Simulation summary

At the DFT (r2SCAN) level, Al2Ni6Nb3 (space group Im-3m) shows a mean Nb Bader volume of 16.0 Å³, a mean Ni Bader volume of 13.6 Å³ and a mean Al Bader volume of 6.7 Å³.

At the DFT (r2SCAN) level, PtCaGeSi (space group Cmcm) shows a mean Ca Bader volume of 13.7 Å³, a mean Pt Bader volume of 26.5 Å³, a mean Ge Bader volume of 25.4 Å³ and a mean Si Bader volume of 11.9 Å³.

According to DFT (r2SCAN), ZnCa2Si3 (space group Imm2) has a mean Ca Bader volume of 13.9 Å³, a mean Zn Bader volume of 20.7 Å³ and a mean Si Bader volume of 24.7 Å³.

According to r2SCAN+rVV10, CaKRb3Cl6 (space group R-3c) has a mean Rb Bader volume of 27.8 Å³, a mean K Bader volume of 20.9 Å³, a mean Ca Bader volume of 12.7 Å³ and a mean Cl Bader volume of 35.4 Å³.

At the DFT (r2SCAN) level, FeMgSc4 (space group F-43m) shows a mean Sc Bader volume of 16.9 Å³, a mean Mg Bader volume of 24.7 Å³ and a mean Fe Bader volume of 35.8 Å³.

According to DFT (r2SCAN), Rh2Ru3La8 (space group C2/m) has a mean La Bader volume of 28.7 Å³, a mean Ru Bader volume of 31.4 Å³ and a mean Rh Bader volume of 33.0 Å³.

At the DFT (r2SCAN) level, PdP3O9 (space group P-1) shows a mean Pd Bader volume of 12.2 Å³, a mean P Bader volume of 2.9 Å³ and a mean O Bader volume of 15.8 Å³.

According to r2SCAN+rVV10, La8As3P3N (space group R-3m) has a mean La Bader volume of 25.0 Å³, a mean As Bader volume of 35.7 Å³, a mean P Bader volume of 33.5 Å³ and a mean N Bader volume of 19.7 Å³.

According to r2SCAN+rVV10, C2H12B2N2 (space group P2_1/c) has a mean C Bader volume of 9.8 Å³, a mean H Bader volume of 6.7 Å³, a mean B Bader volume of 2.6 Å³ and a mean N Bader volume of 11.4 Å³.

At the r2SCAN+rVV10 level, C3H14Cl5N (space group Cc) shows a mean C Bader volume of 9.4 Å³, a mean H Bader volume of 5.2 Å³, a mean N Bader volume of 8.6 Å³ and a mean Cl Bader volume of 33.0 Å³.

According to DFT (r2SCAN), Ta3B2S (space group P6_3/mmc) has a mean Ta Bader volume of 12.5 Å³, a mean B Bader volume of 12.1 Å³ and a mean S Bader volume of 18.5 Å³.

According to DFT (r2SCAN), Sc2SrSi3O10 (space group P2_1/m) has a mean Sr Bader volume of 17.7 Å³, a mean Sc Bader volume of 8.7 Å³, a mean Si Bader volume of 2.7 Å³ and a mean O Bader volume of 14.9 Å³.